DFT results

Within PET-OMat-S (machine-learned potential), Ir2PdGe3 (space group P4/mmm, No. 123) is found to have a min. optical phonon freq. at Γ (imag. as negative) of 33.81 cm⁻¹.